Compound & Space group & Functional & Conduction-band effective mass [mₑ] \\
\hline
C$_{18}$H$_{32}$CdN$_{6}$O$_{8}$ & C2 & r2SCAN+rVV10 & 7.70 \\
BiYRb$_{2}$Te$_{4}$ & P2/m & r2SCAN+rVV10 & 0.29 \\
SnTi$_{4}$O$_{10}$ & P-1 & DFT (r2SCAN) & 1.70 \\
Np$_{2}$Na$_{3}$SbTe$_{6}$ & C2/m & r2SCAN+rVV10 & 0.92 \\
Ti$_{2}$Mn$_{2}$O$_{7}$ & C2/m & r2SCAN+U & 1.80 \\
C$_{9}$H$_{9}$N$_{5}$O & P-1 & r2SCAN+rVV10 & 3.70 \\
NaCs$_{2}$SbCl$_{6}$ double perovskite & Fm-3m & r2SCAN+rVV10 & 0.63 \\
IrFeCa$_{2}$O$_{6}$ & P2$_{1}$/c & r2SCAN+U & 6.50 \\